Computed values

Calculations on Fd-3m HfW2(100) on Pmc21 AlInN2(010) [wurtzite (10-10)] with r2SCAN+rVV10 yield a shortest distance across of 1.94 Å and an interface dipole of 0.244 eV.